Simulation summary

DFT-HSE06 run on monoclinic ZrO2 (P21/c), Nb on Zr's site next to a vacancy of O, charge 0, spin 1/2, on the O site with 4 Zr at a mean 2.21 Å, about C1 symmetry, nucleus: Zr with 6 O at 2.07 to 2.22 Å, 3.39 Å from the atom with the most spin (remark: hardly checked against measurements for such a metal; the isotropic part is numerically unsure by about 3 MHz; the isotropic part lacks core polarization) finished: a_iso(⁹¹Zr) = 13.6 MHz
PBEsol + Kubo-Greenwood run on Ru45W30N25 in amorphous form, melt-quench model, fixed atomic positions (remark: the same calculation in r2SCAN missed its lab check on glasses; a learned potential made the glass) finished: resistivity at 0 K = 156 uOhm cm
LAK on r2SCAN geometries run on amorphous 4:1:1 indium-gallium-zinc oxide, In atom (bonded to 6 O; 2.64 Å from the defect) at interstitial H (charge +1; as a hydroxyl; nearest metals Zn at 2.5 Å, In at 2.6 Å, In at 2.6 Å, In at 3.3 Å and Zn at 3.4 Å) (remark: such values missed their lab check, which had only other elements; a learned potential made the glass) finished: ¹¹⁵In C_Q = -235 MHz
r2SCAN+rVV10//rev-vdW-DF2 run on the reaction HI* → H* + I* on Rh(111) precovered with 1.3 hfac per nm², 1.57 nm² cell, hfac: hexafluoroacetylacetonate (remark: the same calculation in rev-vdW-DF2 missed its lab check on clean surfaces' barriers; any barrier to entering the layer is left out; the saddle is mainly another motion than the bond's breaking; the slab's lower magnetic state isn't used) finished: transition-state energy referenced to the vapour-phase reactant = -1.12 eV
HSE06 ΔSCF on r2SCAN+rVV10 geometries run on (101) surface of α-cristobalite SiO2 with a single-silanol density of 4.9 nm⁻², C atom (in C3H9O2Si; bonded to 3 H and Si) of the adsorbed product of the step O-H* + SiMe(OMe)3 → O-SiMe(OMe)2* + MeOH, adsorption density 0.61 nm⁻² (remark: not checked against measurements; the product may have lower forms) finished: core-level C 1s binding-energy shift (relative to C bonded to 3 H and Si in gaseous SiMe(OMe)3) = 0.51 eV
harmonic transition-state theory on rev-vdW-DF2 run on dissociation of adsorbed CH3CCH2 into adsorbed CH3CCH and H on the Si/Ti-terminated Ti5Si3(0001) surface (remark: this method missed its lab check on barriers; the program warned about an electronic state; no saddle, as the path falls straight to the products) finished: 300 °C reverse rate constant per site at unit coverages, log10(k/s⁻¹) = -3.9
HSE06 on r2SCAN geometries run on amorphous gallium zinc oxide with an atomic Ga:Zn ratio of 2:1, O vacancy holding one H (charge 0; with one electron trapped on metals) (remark: not checked against measurements; a learned potential made the glass; such forms are almost never the stable ones; some sites may ionize in a larger cell; some sites aren't minima in HSE06) finished: square root of the second central moment of the full In, Ga and H EPR hyperfine pattern (mean over 26 sites) = 106.0 mT, rms width of the whole ESR spectrum from In, Ga and H hyperfine splittings (smallest of 26 sites) = 46.2 mT, SD of the complete ESR hyperfine pattern from In, Ga and H (maximum of 26 sites) = 169.3 mT, 1σ spread among 26 sites in the standard deviation of the whole electron spin resonance pattern due to indium, gallium and hydrogen hyperfine splittings = 35.2 mT
PBEsol on r2SCAN+rVV10 geometries run on a shorted capacitor of polar (Pca21) Hf0.5Zr0.5O2 (001) between Ti-ended TiN(111) electrodes, 8 cation planes thick, ordered alloy, rock-salt TiN strained to fit the film, abrupt single-domain model, polarization counted from cubic fluorite, with 1/2 H added for each outermost cation at its top interface, polarized away from the top interface (remark: the same calculation in HSE06 missed its lab check; the film became distorted at an interface) finished: electron Schottky barrier height with polarization pointing away from the interface = 0.86 eV, n-type Schottky barrier with polarisation pointing towards the interface = 0.33 eV, hole Schottky barrier height with polarization pointing away from the interface = 3.15 eV, hole barrier height for polarization directed toward the interface = 3.68 eV
DFT-HSE06 run on diamond cubic Si (Fd-3m), Au on Si's site next to interstitial Fe, charge -1, spin 2, about Cs symmetry, nucleus: Fe with 9 Si at 2.41 to 2.88 Å and 1 Au at 2.53 Å, part of the defect and with the most spin (remark: the ground state is unsure) finished: Voronoi atomic spin population ρ = 2.996 electrons, s-orbital spin population in the atom's PAW sphere = 0.027 electrons, p-orbital spin population in the atom's PAW sphere = 0.022 electrons, d-orbital spin population in the atom's PAW sphere = 2.892 electrons
PBEsol on rescaled r2SCAN geometries (VASP) run on carbon (Fd-3m), Ga substituting for C at an intrinsic stacking fault (ISF) on (111), charge state 0, carrier included as in heavily doped material, relative to the bulk site (remark: not checked against measurements) finished: site energy at 0.3 Å from the fault center (hexagonal stacking) = -0.636 eV, site energy at 1.8 Å from the fault center (hexagonal stacking) = -0.306 eV
HSE06 ΔSCF run on amorphous HfO2 on amorphous InGaZnO4, Hf atom (bonded to 7 O at 1.93 to 2.40 Å; bonded to the added O; 3.9 Å into the amorphous HfO2 from the interface) at interstitial O (charge +1; spin moment 1 μB; 4.2 Å into the amorphous HfO2 from the interface) in a stack (remark: atoms' shifts narrowly missed their lab check; one small model of the interface; the mean of any spin-split line; includes a wider rearrangement of the stack; atoms move off their sites; the frozen core made Hf's shifts 21% too large in test molecules) finished: Hf 4f CLS vs. mean BE inside defect-free a-HfO2 = 0.06 eV
LAK on r2SCAN geometries run on amorphous gallium zinc oxide with an atomic Ga:Zn ratio of 1:5, O atom (neighbours Ga at 1.89 Å (which has 3 O), Zn at 1.94 Å (4 O), Zn at 2.08 Å (4 O), Zn at 2.18 Å (4 O); 3.07 Å from the defect) at an O vacancy holding one H (charge 0; as H on metal; the missing O was bonded to 2 Ga and 1 Zn; nearest metals Ga at 1.8 Å, Ga at 1.8 Å, Zn at 1.9 Å, Zn at 3.3 Å and Zn at 3.4 Å) (remark: a learned potential made the glass; it may ionize in a larger cell; this form is never the stable one in HSE06) finished: s-orbital spin population in the atom's PAW sphere = 0.007 electrons, p-orbital spin population in the atom's PAW sphere = 0.056 electrons
optB88-vdW//rev-vdW-DF2 run on the reaction CO* → C* + O* on Mo(110) precovered with 6.2 Br per nm², 1.12 nm² cell (remark: the same calculation in rev-vdW-DF2 missed its lab check on clean surfaces' barriers; the barrier may be too high, as the path starts above the reactants' lowest state) finished: Ea from the adsorbed reactant = 1.15 eV, reverse activation energy relative to the separately adsorbed products = 2.55 eV, TS energy shift, covered minus clean surface, gas-referenced = 0.38 eV
RPBE + harmonic transition-state theory on rescaled rev-vdW-DF2 geometries and vibrations run on inward migration of H at the Ni-terminated (100) surface of δ-Ni2Si, axes b < a < c, the most weakly bound atom of an adsorbed layer of 9.6 H atoms/nm² (5 per cell), with the others left on the surface, from its most stable site on the surface to that up to 2.15 Å deep, no tunneling (remark: not checked against measurements; metastable, as a structure with two adatoms bonded lies lower) finished: log10 k (k in s⁻¹) at 200 °C = 0.5, log10 k (k in s⁻¹) at 300 °C = 2.7, log10 k (k in s⁻¹) at 400 °C = 4.3
RPBE//rev-vdW-DF2 run on the reaction NiCp(NO)* → Ni(cyclo[CCHCHCHCH])(NO)* + H* on Ni/Si-terminated NiSi(010) (axes b < a < c) (remark: this method puts whole depositions too far uphill; an adsorbate's ring lies on the surface, and has nearly left its metal) finished: ΔE of reaction with adsorbates at infinite separation = 0.33 eV
DD-r2SCAN run on 4H-silicon carbide, Si–Al defect pair (SiC–AlSi), on the quasi-cubic site of C and the quasi-cubic site of Si, net spin 0 μB at charge +1 and 1 μB at charge 0 finished: total mass-weighted distortion ΔQ (+1/0) = 1.64 amu^½ Å, largest atomic displacement between the +1 and 0 charge states = 0.25 Å
r2SCAN ΔSCF on r2SCAN+rVV10 geometries run on amorphous Al2O3 with 7.2 OH groups/nm², Si atom (in SiH3; bonded to 3 H, and to O of the surface) of the adsorbed product of the step O-H* + SiH3(NiPr2) → O-SiH3* + HNiPr2, adsorption density 0.90 nm⁻² (remark: not checked against measurements; one small patch, and a learned potential made the glass; the surface is metastable, as it has a lower form; the product may have lower forms) finished: shift in Si 2p3/2 binding energy from that of Si bonded to 3 H and N in SiH3(NiPr2) vapor = -0.34 eV, ΔEIS(Si 2p3/2) vs. Si bonded to 3 H and N in gaseous SiH3(NiPr2) = 0.21 eV, screening contribution to the Si 2p3/2 CLS relative to gas-phase SiH3(NiPr2) (Si bonded to 3 H and N) = -0.55 eV
binary-encounter-Bethe (BEB) theory on G0W0 levels//ωB97X-D3(BJ) run on gaseous GaMe2(NEt2), name: (diethylamido)dimethylgallium (remark: not checked against measurements) finished: Maxwellian-averaged ionization rate coefficient at an electron temperature of 2 eV = 7.1e-16 m³/s, Maxwellian-averaged ionization rate coefficient at an electron temperature of 3 eV = 5.2e-15 m³/s, Maxwellian-averaged ionization rate coefficient at an electron temperature of 5 eV = 3.3e-14 m³/s, Maxwellian-averaged ionization rate coefficient at an electron temperature of 10 eV = 1.7e-13 m³/s
HSE06 on r2SCAN geometries run on amorphous indium gallium oxide with an atomic In:Ga ratio of 1:1, Ga atom (bonded to 4 O at 1.85 to 1.91 Å), quenched structure 7, no defects (remark: such values missed their lab check; a learned potential made the glass) finished: ⁷¹Ga quadrupole coupling C_Q (eQV_zz/h) = 33.6 MHz
DFT-r2SCAN run on diamond (Fd-3m) with Al on 0.781% of the C sites (1.4×10²¹ cm⁻³), periodic array of neutral dopants, at the undoped r2SCAN lattice, no spin-orbit coupling (remark: not checked against measurements; its carriers are neither clearly free nor bound; the valence band edge is ill-defined) finished: computed centre of gravity of the majority-spin impurity band in the band gap above the top of the valence band = 0.11 eV, computed bottom of the majority-spin impurity band in the band gap, measured from the valence band maximum = -0.06 eV, computed top of the majority-spin in-gap impurity band relative to the VBM = 0.38 eV, electron occupancy of the in-gap impurity band in the majority-spin channel = 95 %, Al contribution to the majority-spin impurity band in the band gap = 11 %, weight of the majority-spin in-gap impurity band on the neighbors of Al = 29 %
DFT-r2SCAN run on zinc-blende GaSb (F-43m), Be on Ga's site next to Te on Sb's site, charge 0, C3v symmetry, local vibrational mode: the highest of 2, 2-fold degenerate finished: fractional contribution of the defect's beryllium atom to the kinetic energy of the mode = 0.96
optB88-vdW//rev-vdW-DF2 run on atomic Cl adsorbed on Si-terminated CoSi2(111) precovered with 10.8 H per nm², 1.12 nm² cell (remark: the same calculation in rev-vdW-DF2 missed its lab check on clean surfaces) finished: adsorption energy, with more negative values meaning stronger binding = -3.58 eV, E_ads − E_ads(clean surface), positive if weaker = -0.42 eV
DFT-PBEsol run on Ti replacing Si at the coincidence interface between tetragonal MoSi2 (110) and β-phase Si3N4 (0001), one solute atom per 0.53 nm², with Si3N4 strained 3.1% and 2.8% to fit a 3:1 surface-cell match at 29.9° rotation (remark: the same calculation in r2SCAN missed its lab check; an idealized interface, with no sites tried inside the Si3N4; the fracture surfaces are metastable; includes a transfer of charge that parted faces wouldn't have) finished: Rice-Wang change in work of separation per solute atom, solute on the Si3N4 fracture surface (negative if embrittling) = 0.93 eV
r2SCAN+rVV10 run on clean Ru(0001), band of the symmetric Pt-C stretch of CH3 bonded to Pt (one mode per cell) at the reacting site after the step Pt(MeCp)Me3 → C9H15Pt* + H* (Pt(MeCp)Me3 dissociates at a C-H bond of the ring's methyl), simulation cell of 1.0 nm² (remark: such values missed their lab check in r2SCAN+rVV10; the product may have lower forms) finished: harmonic frequency = 576 1/cm, ω_harm (D in place of H) = 527 1/cm